Simulation summary

Crystal & Symmetry & Method & Density of states N(E) averaged over approximately E_F ± 0.2 eV [states/eV per atom] \\
\hline
Pt₆TiSi₂ & P6̄ & rSCAN & 0.212 \\